Relaxed structures from a DFT study of interstitial Na at the 30° Shockley partial in C (Fd-3m)

They can include metastable forms and reference structures, such as a clean host or a free molecule. Learned potentials proposed many of the starting structures, and made any amorphous part.

The defect in the dipole's cell (C576Na, charge +1), relaxed in r2SCAN:
577
Lattice="13.4648 -12.3769 0.6472 12.7765 12.3769 -0.4994 0 0 10.0687" pbc="T T T"
C 15.18 3.863 -0.057
C 7.87 4.335 -0.133
C 16.62 4.386 -0.091
C 7.879 5.88 -0.132
C 16.612 5.915 -0.093
C 9.352 6.405 -0.07
C 18.057 6.428 -0.136
C 9.401 1.779 -0.02
C 13.77 1.803 -0.005
C 10.847 2.307 -0.017
C 10.817 3.846 -0.048
C 12.27 4.365 -0.041
C 12.264 5.905 -0.041
C 13.716 6.421 -0.043
C 9.382 7.951 -0.034
C 13.729 7.96 -0.022
C 10.849 8.475 0
C 15.176 8.472 -0.037
C 15.201 10.011 0.003
C 8.113 -0.293 0.132
C 9.504 0.236 0.073
C 10.908 10.023 0.062
C 12.359 10.543 0.069
C 8.139 -1.855 0.202
C 18.407 -4.365 0.319
C 6.736 -3.943 0.308
C 6.734 -2.456 0.301
C 20.077 -2.421 0.331
C 5.283 -4.431 0.371
C 19.937 -3.934 0.466
C 3.856 -1.858 0.473
C 3.889 -0.28 0.566
C 2.51 0.252 0.633
C 20.271 0.41 0.622
C 21.506 -1.831 0.682
C 2.633 1.817 0.75
C 25.894 -0.263 0.796
C 21.597 -0.239 0.839
C 24.475 0.267 0.836
C 4.132 2.318 0.812
C 4.164 3.864 0.872
C 20.256 1.894 1.002
C 21.68 2.395 0.973
C 21.687 3.916 0.999
C 5.647 4.354 0.992
C 18.971 -0.235 1.148
C 18.787 4.413 1.105
C 18.783 5.933 1.106
C 7.142 6.414 1.094
C 6.026 -0.437 1.204
C 7.183 1.742 1.162
C 15.944 1.812 1.221
C 8.64 2.288 1.198
C 13.031 2.314 1.246
C 17.373 2.337 1.169
C 8.614 3.831 1.16
C 13.003 3.854 1.222
C 17.351 3.878 1.153
C 10.077 4.355 1.197
C 14.448 4.373 1.206
C 10.076 5.898 1.198
C 14.441 5.909 1.205
C 11.538 6.417 1.221
C 15.887 6.425 1.181
C 11.558 7.96 1.249
C 15.893 7.956 1.197
C 14.568 -0.255 1.306
C 11.65 0.252 1.321
C 15.998 0.267 1.268
C 11.589 1.794 1.261
C 13.016 8.477 1.256
C 13.057 10.02 1.304
C 14.506 10.538 1.295
C 11.757 -10.54 1.4
C 13.213 -10.025 1.397
C 13.243 -8.482 1.433
C 14.706 -7.971 1.449
C 11.786 -4.375 1.442
C 13.232 -3.858 1.427
C 13.195 -2.318 1.384
C 17.63 -2.3 1.39
C 10.281 -1.816 1.409
C 14.641 -1.797 1.362
C 19.107 -1.766 1.356
C 10.221 -0.272 1.353
C 7.346 0.201 1.353
C 10.354 -7.957 1.467
C 10.355 -6.426 1.476
C 14.716 -6.427 1.462
C 11.801 -5.912 1.455
C 16.182 -5.915 1.493
C 16.174 -4.366 1.469
C 8.884 -3.883 1.49
C 17.647 -3.846 1.507
C 8.857 -2.345 1.459
C 19.127 -6.459 1.64
C 7.456 -5.936 1.555
C 7.45 -4.416 1.552
C 6.01 -1.91 1.55
C 4.56 -3.915 1.656
C 4.575 -2.392 1.674
C 20.627 -4.413 1.757
C 4.74 0.214 1.8
C 22.109 -3.893 1.86
C 22.162 -2.336 1.936
C 1.795 -0.269 1.876
C 0.382 0.26 1.916
C 23.638 -1.824 1.977
C 23.706 -0.254 2.082
C 22.257 0.293 2.134
C 4.867 1.766 2.067
C 22.358 1.855 2.202
C 6.387 2.246 2.313
C 19.536 2.348 2.33
C 6.388 3.821 2.302
C 19.521 3.894 2.331
C 20.962 4.414 2.282
C 18.118 1.826 2.408
C 7.864 4.346 2.383
C 16.619 4.387 2.42
C 7.866 5.905 2.381
C 16.612 5.919 2.421
C 9.339 6.419 2.443
C 18.056 6.439 2.38
C 16.761 -0.246 2.52
C 18.209 0.283 2.45
C 9.392 1.779 2.501
C 13.769 1.802 2.507
C 10.843 2.305 2.502
C 15.204 2.325 2.477
C 10.814 3.847 2.471
C 15.179 3.864 2.456
C 12.268 4.365 2.477
C 12.263 5.906 2.478
C 13.717 6.422 2.475
C 9.356 7.97 2.474
C 13.73 7.962 2.497
C 10.83 8.481 2.512
C 15.181 8.475 2.481
C 15.214 10.016 2.519
C 13.922 -10.548 2.64
C 15.389 -2.312 2.636
C 12.45 -1.805 2.632
C 16.849 -1.784 2.618
C 12.393 -0.261 2.581
C 9.464 0.238 2.604
C 13.821 0.258 2.551
C 10.873 10.026 2.568
C 12.34 10.545 2.579
C 11.04 -10.019 2.679
C 15.392 -10.033 2.663
C 11.067 -8.477 2.709
C 15.427 -8.489 2.71
C 12.522 -7.967 2.7
C 12.528 -6.426 2.71
C 9.627 -5.92 2.746
C 13.983 -5.913 2.712
C 9.615 -4.388 2.735
C 13.969 -4.371 2.695
C 11.053 -3.866 2.7
C 15.426 -3.854 2.7
C 11.018 -2.326 2.664
C 8.116 -1.835 2.724
C 8.022 -0.301 2.66
C 16.902 -7.986 2.761
C 8.183 -6.441 2.787
C 16.914 -6.433 2.776
C 18.386 -4.358 2.829
C 6.717 -3.898 2.829
C 6.701 -2.353 2.822
C 18.387 -5.923 2.851
C 5.278 -4.416 2.889
C 19.866 -3.838 2.933
C 19.877 -2.267 2.88
C 3.89 -1.858 2.989
C 3.993 -0.3 3.072
C 2.556 0.248 3.134
C 21.39 -1.778 3.165
C 25.881 -0.262 3.299
C 24.465 0.266 3.336
C 2.644 1.813 3.262
C 4.137 2.312 3.325
C 21.513 -0.22 3.396
C 4.166 3.864 3.386
C 21.668 2.392 3.503
C 21.683 3.914 3.519
C 5.647 4.36 3.508
C 20.226 1.915 3.603
C 18.785 4.416 3.606
C 18.782 5.934 3.61
C 7.123 6.449 3.602
C 7.16 1.738 3.689
C 15.935 1.818 3.727
C 8.631 2.287 3.716
C 17.363 2.353 3.672
C 8.606 3.838 3.676
C 13.002 3.854 3.737
C 17.346 3.886 3.658
C 10.072 4.36 3.712
C 14.448 4.373 3.721
C 10.068 5.908 3.712
C 14.44 5.909 3.722
C 11.532 6.422 3.736
C 15.886 6.424 3.697
C 15.892 7.954 3.715
C 14.555 -0.252 3.809
C 18.874 -0.197 3.766
C 11.653 0.251 3.828
C 15.98 0.274 3.768
C 11.59 1.794 3.775
C 13.031 2.315 3.761
C 11.547 7.967 3.762
C 13.009 8.48 3.77
C 13.045 10.024 3.814
C 14.502 10.539 3.807
C 11.753 -10.541 3.911
C 13.21 -10.025 3.911
C 13.241 -8.482 3.949
C 13.227 -3.859 3.941
C 13.183 -2.318 3.895
C 17.576 -2.295 3.943
C 10.282 -1.816 3.918
C 14.618 -1.798 3.871
C 10.228 -0.272 3.86
C 7.269 0.201 3.938
C 10.351 -7.958 3.985
C 14.704 -7.971 3.966
C 10.353 -6.427 3.993
C 14.712 -6.428 3.98
C 11.8 -5.913 3.972
C 16.177 -5.915 4.011
C 11.784 -4.376 3.958
C 16.163 -4.368 3.99
C 8.885 -3.883 4
C 17.626 -3.843 4.031
C 8.859 -2.346 3.969
C 19.023 -1.735 3.992
C 20.206 0.442 3.953
C 7.456 -5.936 4.06
C 7.45 -4.417 4.057
C 19.121 -6.447 4.155
C 4.556 -3.919 4.179
C 4.566 -2.399 4.212
C 5.984 -1.905 4.161
C 20.595 -4.354 4.263
C 22.081 -3.873 4.367
C 22.104 -2.332 4.431
C 1.797 -0.269 4.382
C 4.66 0.221 4.383
C 0.375 0.261 4.421
C 23.616 -1.821 4.481
C 5.97 -0.433 4.527
C 23.747 -0.256 4.577
C 22.367 0.281 4.618
C 4.846 1.777 4.596
C 22.391 1.86 4.711
C 6.38 2.26 4.833
C 19.492 2.465 4.845
C 6.384 3.83 4.819
C 20.957 4.428 4.8
C 18.068 1.88 4.921
C 19.498 3.947 4.851
C 7.859 4.358 4.897
C 16.617 4.391 4.936
C 7.859 5.93 4.895
C 16.611 5.917 4.937
C 18.057 6.429 4.897
C 16.675 -0.224 5.037
C 18.056 0.335 4.952
C 9.4 1.78 5.012
C 13.766 1.805 5.024
C 10.846 2.308 5.016
C 15.2 2.329 4.993
C 10.815 3.849 4.985
C 15.177 3.866 4.973
C 12.268 4.367 4.992
C 12.262 5.907 4.992
C 9.333 6.431 4.957
C 13.715 6.422 4.989
C 9.345 7.985 4.989
C 13.727 7.962 5.011
C 10.822 8.488 5.027
C 15.175 8.472 4.996
C 15.2 10.012 5.036
C 15.338 -2.31 5.144
C 12.441 -1.804 5.148
C 16.755 -1.781 5.124
C 12.386 -0.26 5.098
C 9.504 0.236 5.106
C 13.815 0.262 5.068
C 10.856 10.031 5.083
C 12.334 10.548 5.094
C 13.918 -10.549 5.153
C 11.051 -10.013 5.192
C 15.391 -10.035 5.177
C 11.071 -8.475 5.225
C 15.426 -8.49 5.225
C 12.522 -7.966 5.217
C 12.526 -6.427 5.227
C 13.979 -5.914 5.23
C 13.961 -4.374 5.213
C 11.05 -3.865 5.217
C 15.408 -3.855 5.217
C 11.012 -2.325 5.18
C 8.139 -1.855 5.236
C 8.113 -0.293 5.166
C 16.902 -7.986 5.277
C 8.182 -6.43 5.304
C 16.911 -6.433 5.295
C 9.626 -5.916 5.264
C 9.612 -4.385 5.252
C 6.737 -3.943 5.342
C 6.735 -2.456 5.335
C 18.382 -5.918 5.372
C 5.283 -4.43 5.405
C 18.371 -4.353 5.355
C 19.839 -3.812 5.484
C 19.797 -2.256 5.481
C 3.855 -1.858 5.507
C 3.888 -0.28 5.6
C 20.245 0.456 5.578
C 21.387 -1.784 5.688
C 2.509 0.253 5.666
C 25.882 -0.262 5.823
C 21.596 -0.206 5.81
C 2.632 1.818 5.784
C 4.133 2.32 5.846
C 24.46 0.268 5.86
C 4.164 3.868 5.906
C 20.243 1.91 6.019
C 21.675 2.394 6
C 21.685 3.915 6.031
C 5.648 4.362 6.026
C 18.798 -0.131 6.143
C 18.785 4.418 6.138
C 18.782 5.935 6.141
C 7.125 6.457 6.13
C 6.027 -0.437 6.237
C 7.183 1.744 6.194
C 8.639 2.291 6.226
C 17.352 2.375 6.196
C 8.611 3.837 6.186
C 17.341 3.897 6.184
C 10.075 4.36 6.224
C 14.447 4.374 6.239
C 10.071 5.907 6.224
C 14.44 5.91 6.238
C 11.535 6.421 6.249
C 15.887 6.425 6.215
C 15.893 7.956 6.23
C 14.542 -0.247 6.337
C 15.961 0.288 6.295
C 11.588 1.795 6.294
C 15.926 1.83 6.251
C 13.029 2.316 6.279
C 13.002 3.855 6.254
C 11.551 7.966 6.275
C 13.012 8.479 6.283
C 13.049 10.022 6.329
C 14.502 10.539 6.323
C 11.75 -10.54 6.43
C 13.209 -10.026 6.43
C 13.171 -2.316 6.414
C 17.445 -2.283 6.411
C 10.281 -1.816 6.442
C 14.593 -1.794 6.39
C 10.221 -0.273 6.387
C 7.346 0.202 6.386
C 11.649 0.252 6.354
C 13.24 -8.484 6.467
C 10.352 -7.958 6.5
C 14.703 -7.973 6.483
C 10.353 -6.427 6.51
C 14.71 -6.429 6.498
C 11.798 -5.913 6.489
C 16.173 -5.916 6.53
C 11.781 -4.376 6.476
C 16.153 -4.371 6.512
C 8.884 -3.883 6.525
C 13.222 -3.859 6.46
C 17.609 -3.834 6.545
C 8.857 -2.345 6.493
C 18.763 -1.658 6.481
C 7.456 -5.935 6.59
C 7.45 -4.416 6.587
C 6.01 -1.909 6.584
C 19.123 -6.443 6.675
C 4.56 -3.915 6.69
C 4.575 -2.392 6.708
C 20.605 -4.324 6.821
C 4.74 0.214 6.834
C 22.088 -3.866 6.9
C 1.792 -0.269 6.907
C 0.378 0.261 6.947
C 22.112 -2.327 6.997
C 23.612 -1.814 7.013
C 23.709 -0.248 7.113
C 4.867 1.766 7.1
Na 20.319 -0.753 7.242
C 22.288 0.308 7.179
C 22.359 1.86 7.239
C 6.387 2.245 7.345
C 6.389 3.82 7.333
C 20.963 4.412 7.317
C 18.084 1.885 7.437
C 19.529 2.352 7.367
C 19.523 3.897 7.368
C 7.867 4.343 7.407
C 7.874 5.898 7.407
C 18.056 6.439 7.416
C 16.705 -0.213 7.549
C 18.137 0.4 7.459
C 9.393 1.779 7.532
C 13.765 1.806 7.545
C 10.844 2.305 7.534
C 15.199 2.331 7.515
C 10.814 3.847 7.502
C 15.176 3.868 7.494
C 12.269 4.366 7.509
C 16.616 4.392 7.459
C 12.263 5.907 7.508
C 16.611 5.921 7.458
C 9.345 6.416 7.47
C 13.717 6.422 7.507
C 9.371 7.966 7.508
C 13.73 7.963 7.527
C 10.84 8.48 7.54
C 15.181 8.474 7.513
C 16.707 -1.777 7.626
C 12.389 -0.259 7.619
C 9.465 0.238 7.638
C 13.814 0.263 7.59
C 10.889 10.027 7.598
C 15.213 10.016 7.55
C 12.348 10.545 7.604
C 13.919 -10.547 7.673
C 11.04 -10.016 7.713
C 15.39 -10.032 7.696
C 11.067 -8.477 7.744
C 15.427 -8.489 7.744
C 12.52 -7.967 7.734
C 12.525 -6.427 7.745
C 13.978 -5.914 7.748
C 13.958 -4.374 7.732
C 11.051 -3.866 7.736
C 15.404 -3.853 7.737
C 11.015 -2.326 7.701
C 15.315 -2.304 7.667
C 12.443 -1.803 7.671
C 8.023 -0.301 7.694
C 16.903 -7.985 7.795
C 8.183 -6.442 7.823
C 16.914 -6.43 7.813
C 9.627 -5.921 7.781
C 9.614 -4.388 7.771
C 8.117 -1.836 7.759
C 18.392 -5.919 7.89
C 5.278 -4.416 7.924
C 18.398 -4.348 7.892
C 6.717 -3.898 7.864
C 6.701 -2.354 7.857
C 3.89 -1.858 8.021
C 19.91 -3.86 8.131
C 3.993 -0.3 8.105
C 2.555 0.248 8.166
C 25.885 -0.261 8.332
C 2.643 1.812 8.295
C 21.505 -1.818 8.408
C 18.839 -1.646 8.364
C 24.472 0.269 8.376
C 4.137 2.31 8.358
C 4.167 3.86 8.42
C 21.674 2.388 8.546
C 5.649 4.35 8.541
C 21.611 -0.202 8.553
C 21.685 3.912 8.557
C 18.787 4.413 8.646
C 18.784 5.932 8.647
C 7.158 6.386 8.648
C 18.845 -0.156 8.707
C 7.161 1.736 8.722
C 20.236 1.906 8.651
C 8.633 2.283 8.747
C 17.362 2.359 8.721
C 8.61 3.83 8.707
C 17.346 3.889 8.705
C 10.076 4.355 8.744
C 10.076 5.899 8.744
C 15.886 6.424 8.734
C 20.045 -2.377 8.751
C 15.98 0.281 8.814
C 11.591 1.795 8.811
C 15.935 1.823 8.771
C 13.031 2.315 8.798
C 13.003 3.855 8.773
C 14.448 4.373 8.758
C 14.44 5.909 8.757
C 11.539 6.418 8.768
C 11.558 7.962 8.795
C 15.892 7.954 8.75
C 13.016 8.478 8.802
C 13.054 10.022 8.847
C 14.506 10.538 8.839
C 11.754 -10.538 8.947
C 13.211 -10.024 8.946
C 13.18 -2.316 8.943
C 17.538 -2.277 8.853
C 14.611 -1.794 8.919
C 10.228 -0.271 8.896
C 14.555 -0.249 8.855
C 11.653 0.252 8.866
C 13.242 -8.481 8.984
C 10.353 -7.959 9.021
C 14.705 -7.97 9
C 10.353 -6.427 9.028
C 14.713 -6.426 9.014
C 11.8 -5.913 9.008
C 16.179 -5.913 9.045
C 11.783 -4.375 8.995
C 16.164 -4.363 9.025
C 8.885 -3.883 9.036
C 13.226 -3.858 8.981
C 8.859 -2.346 9.005
C 10.283 -1.816 8.956
C 7.269 0.2 8.971
C 20.227 0.431 9.038
C 7.457 -5.937 9.095
C 7.451 -4.417 9.092
C 17.629 -3.831 9.052
C 19.132 -6.466 9.191
C 4.556 -3.919 9.214
C 4.565 -2.4 9.246
C 5.984 -1.906 9.195
C 20.658 -4.482 9.338
C 22.146 -3.918 9.425
C 1.8 -0.27 9.416
C 4.66 0.22 9.417
C 22.266 -2.358 9.536
C 23.694 -1.833 9.539
C 0.379 0.26 9.456
C 5.97 -0.434 9.561
C 23.776 -0.255 9.634
C 4.845 1.774 9.629
C 22.399 0.288 9.716
C 22.402 1.863 9.764
C 20.959 4.426 9.836
C 6.38 2.255 9.868
C 19.504 2.449 9.893
C 6.387 3.819 9.855
C 19.503 3.938 9.89
C 18.113 0.272 10
C 18.095 1.848 9.964
C 15.206 2.325 10.034
C 16.845 -1.774 10.149
C 12.391 -0.26 10.138
C 16.719 -0.238 10.08
C 13.824 0.261 10.11
C 13.92 -10.549 10.188
C 11.057 -10.009 10.233
C 15.392 -10.035 10.211
C 13.969 -4.37 10.249
C 11.015 -2.324 10.22
C 15.388 -2.311 10.186
C 12.448 -1.804 10.19
C 11.075 -8.472 10.262
C 15.428 -8.491 10.259
C 12.525 -7.963 10.252
C 16.903 -7.989 10.31
C 8.182 -6.431 10.34
C 12.529 -6.425 10.263
C 16.916 -6.435 10.326
C 9.627 -5.917 10.299
C 13.984 -5.911 10.265
C 9.613 -4.385 10.288
C 11.051 -3.864 10.254
C 15.425 -3.852 10.253
C 18.392 -5.929 10.4
